Calculated properties

Within r2SCAN, Sb substituting for Fe in L12 Fe3Pt (Pm-3m) (1 in 24) is found to have an average distance from the dopant site to its 12 nearest neighbors of 2.762 angstrom.
Within r2SCAN, Al substituting for Rh (Al(Rh)) in L12 NbRh₃ (16.7% Al-doped) is found to have an average distance from the dopant site to its 12 nearest neighbors of 2.747 angstrom and an atomic volume change ΔΩ/Ω0 of 1.149 %.
Within r2SCAN, Zn substituting for Tl in Tl2ReCl6 (Fm-3m) (1 in 8) (remark: not the ground state; doubtful: the cell's symmetry or starting geometry may have kept it from a lower structure) is found to have an average distance from the dopant site to its 12 nearest neighbors of 3.429 angstrom and an atomic volume change ΔΩ/Ω0 of -1.323 %.
Si substituting for In (Si(In)) in Ba₄In₂O (I4₁/amd) (1 of 8 replaced) was studied in r2SCAN (remark: doubtful: the result may have an error that comes from the set-up or the analysis), where its average distance from the dopant site to its 12 nearest neighbors equals 3.728 angstrom.